Ru(0001) (clean surface), surface Ru atom (bonded to 9 Ru, and to O of the adsorbate; 0.1 Å above the adsorbate-free surface's top heavy atom; one of 4 alike) beside reacted O2 (split into 2 × O (on Ru)), coverage 0.99 × 10¹⁴ cm⁻² / r2SCAN on r2SCAN+rVV10 geometries (remark: other products may be lower) / Bader effective charge of ruthenium in the ground state 0.23 e / QTAIM charge of Ru in the presence of the core hole, including the hole's charge -0.08 e / spread of the Ru 3d5/2 initial-state shifts across like atoms (highest minus lowest) 0.07 eV